Simulation summary

[r2SCAN+SOC] Nb4TaSi3 (C2/c), neutral missing Nb atom, pure-element reservoirs, 32-atom supercell (remark: doubtful: it includes the strain energy of another functional's geometry): formation energy = 3.38 eV